First-principles data

r2SCAN meta-GGA predicts that IrCuSn2 (P-3m1) has a shear modulus of 41.6 GPa, a modulus of elasticity in tension of 111 GPa, a transverse contraction ratio of 0.34, a mass density of 10.7 g cm⁻³, an incompressibility K of 115 GPa and an elastic anisotropy index Aᵁ of 0.87.